Calculated properties

Within SCAN, a (001)-oriented BaO3Te surface in No. 11 (film 20.3 angstroms in thickness) is found to have an electron affinity of 2.27 eV.